{"compound": "Sn2GeSiO8", "space_group": "C2, no. 5", "method": "DFT (PBE)", "remark": "doubtful", "hole mass (harmonic mean over directions) [m_e]": 3.945}
{"compound": "TeSe3O12", "space_group": "P-1", "method": "PBE+D3(BJ)", "hole mass (harmonic mean over directions) [m_e]": 2.676}
{"compound": "In2Sc5N7", "space_group": "C2/m", "method": "DFT (PBE)", "hole mass (harmonic mean over directions) [m_e]": 0.849}
{"compound": "zinc-blende BeSe", "space_group": "F-43m", "method": "DFT (PBEsol)", "hole mass (harmonic mean over directions) [m_e]": 0.350, "highest zone-centre vibration of the computed cell [cm⁻¹]": 610.2}
{"compound": "Sn2Pt2S7Se", "space_group": "Cm, no. 8", "method": "PBE+D3(BJ)", "hole mass (harmonic mean over directions) [m_e]": 0.583}
{"compound": "WTeO6", "space_group": "P2_1, no. 4", "method": "DFT (PBE)", "remark": "doubtful", "hole mass (harmonic mean over directions) [m_e]": 1.411}
{"compound": "MoWSe3Te", "system": "sheet", "method": "r2SCAN meta-GGA", "hole mass (harmonic mean over directions) [m_e]": 0.530, "energy of mixing from W2Se3Te and Mo2Se3Te as such sheets [meV/atom]": -0.028}
{"compound": "gallium telluride", "space_group": "R3m, no. 160", "method": "rSCAN", "hole mass (harmonic mean over directions) [m_e]": 0.235, "experiment": "GaTe (monoclinic, C2/m): hole mass 1.34 m_e"}
{"compound": "Y4S3O3", "space_group": "Pnc2, no. 30", "method": "DFT-LDA", "hole mass (harmonic mean over directions) [m_e]": 1.329}
{"compound": "In3GaSe4", "space_group": "Pm, no. 6", "system": "2D form, 1-layer slab", "method": "revPBE+D3(BJ)", "remark": "doubtful", "hole mass (harmonic mean over directions) [m_e]": 6.371}
{"compound": "PbGeO4", "space_group": "Pmn2_1, no. 31", "method": "DFT-LDA", "remark": "doubtful: the gap is so narrow that the bands may be inverted", "hole mass (harmonic mean over directions) [m_e]": 1.744}
{"compound": "CdAlInTe4", "space_group": "I-4, no. 82", "method": "PBEsol+D3(BJ)", "hole mass (harmonic mean over directions) [m_e]": 0.207, "energy of mixing from CdIn2Te4 and CdAl2Te4 in the I-4 structure [meV/atom]": -5.041}
{"compound": "MgCdB4H16", "space_group": "Cmm2, no. 35", "method": "mBJ", "hole mass (harmonic mean over directions) [m_e]": 2.689}
{"compound": "La2YNbO7", "space_group": "Ama2, no. 40", "method": "r2SCAN meta-GGA", "hole mass (harmonic mean over directions) [m_e]": 1.708}
{"compound": "lead iodide", "space_group": "Cmce, no. 64", "system": "2D form, 4-layer", "method": "rev-vdW-DF2", "hole mass (harmonic mean over directions) [m_e]": 0.917}
{"compound": "Sc2InGaAl2N6", "space_group": "Amm2, no. 38", "method": "DFT-LDA", "hole mass (harmonic mean over directions) [m_e]": 0.605}